Calculations on orthorhombic NiPdGe$_2$ (nickel palladium germanide) (space group Pmn2$_1$) with SG4 (remark: doubtful: it includes the strain energy of another functional's geometry) yield a formation energy referenced to the Pnma phases of NiGe and PdGe of 39.72 meV atom⁻¹.